Simulation summary

Within HSE06 at r2SCAN's lattice, B on Si's site next to interstitial Li in diamond cubic Si (Fd-3m) (charge 0, C3v symmetry, local vibrational mode: the highest of 2, mainly a stretch of Si-B) is found to have a harmonic wavenumber for a supercell of 64 lattice sites with single-k-point sampling of 651 cm-1.

Within r²SCAN, the B-C pair (B_Si–C_Si) in alpha-quartz SiO2 (P3221, trigonal) (charge 0, C1 symmetry, local vibrational mode: the 6th highest of 6, in a phonon gap) (remark: its lab check passed, but had no case like this) is found to have a harmonic wavenumber ν̃ of 915 cm-1 and a harmonic vibrational frequency with the defect's ¹¹B replaced by ¹⁰B of 921 cm-1.

Within rev-vdW-DF2, the band of the skeletal bend at N bonded to two C and Hf (mixed with the skeletal bend at Hf bonded to five N; 3 modes per cell) at the reacting site after the step N-H* + Hf(NEtMe)4 → N-Hf(NEtMe)3* + HNEtMe on β-Si3N4(0001) with 6.0 NH2 and 6.0 NH per nm² (1.5 nm² cell) (remark: such values missed their lab check in r2SCAN+rVV10; the product may have lower forms) is found to have a harmonic vibrational frequency (intensity-weighted average) of 422 cm-1.